DFT results

## Cd3ZnTe4 (Cmmm)
PET-MAD-S 1.6 (machine-learned potential) results
V/N: 28 A^3/atom